A surface Cu atom (bonded to 9 Cu, and to O of the adsorbate; 0.1 Å above the adsorbate-free surface's top heavy atom) beside intact adsorbed acetone on uncovered (111) face of copper (adsorbate coverage of 1.14 per nm²) was studied in r2SCAN ΔSCF on r2SCAN+rVV10 geometries, where its core-level Cu 2p3/2 binding energy (from the Fermi level, calibrated to one measured line) equals 932.46 eV, its core-level Cu 2p3/2 binding-energy shift (relative to the substrate's own line) equals -0.34 eV, its initial-state part of the Cu 2p3/2 shift (relative to the substrate's own line) equals -0.29 eV and its final-state (screening) part of the Cu 2p3/2 shift (relative to the substrate's own line) equals -0.05 eV.